DFT results

Task: estimate the HSE06 result for O on N's site in beta-Si3N4 [P63/m] (on the N site with 3 Si neighbours at a mean 1.73 Å, net spin 0 μB at charge +1 and 1 μB at charge 0) (remark: one charge is never the lowest (negative U); one vibration describes it poorly; from an extrapolated curve; such values missed their lab check).
Answer: S_HR in charge state 0, from the geometry of charge state +1 63

Q: What does HISS give for Se substituting for O in alpha-Al2O3 (total magnetization (μB): 0 for q = +6, 1 for q = +5) (remark: it has rearranged away from the named sites; an unsure charge correction; one vibration describes it poorly; such values missed their lab check)?
A: The S_HR in charge state +6, from the geometry of charge state +5 is 26, the ħΩ (charge +6, +6/+5 configuration coordinate) is 51 meV, the S_HR in charge state +5, from the geometry of charge state +6 is 71, the ħΩ (charge +5, +6/+5 configuration coordinate) is 40 meV and the 0 K emission peak width (FWHM) for capture of a CBM electron by the +6 charge state is 0.74 eV.